PET-OMat-S (machine-learned potential) predicts that In5PAsSb3 (R3m, rhombohedral) has a C44 of 17.71 GPa, a Poisson's ratio (Voigt–Reuss–Hill average) of 0.290, a Vickers hardness (empirical model) of 3.074 GPa, a longitudinal wave velocity of the polycrystalline aggregate of 3.624 km/s, an isotropic aggregate V_S of 1.970 km/s and a Debye temperature (elastic) of 203.8 K.
PBEsol predicts that In3GaAsPSb2 (Cm, monoclinic) has a formation energy of -0.13 eV/atom.
HSE06 predicts that Nb2Pd (C2/m, monoclinic) has an average volume per atom of 16.6 Å3/atom.
optB86b-vdW gives B5P2AsBi2 (C2, monoclinic) an average volume per atom of 15.2 Å3/atom.
PBEsol predicts that SrZrO2Se (P4mm) has an electron band mass of 0.45 m_0.
r²SCAN gives HgZn5S4Se2 (P3m1, trigonal) a m_h* (harmonic average over directions) of 0.475 m_0.
r²SCAN predicts that GaPSSe3 (P1, triclinic) (ε_biax = +1.5% in the (001) plane) has a calculated band gap of 2.02 eV.
r²SCAN gives InGa2AlSb4 (P-42m, tetragonal) (remark: without LO-TO splitting) a highest-frequency Γ mode without LO–TO splitting of 310 cm^-1.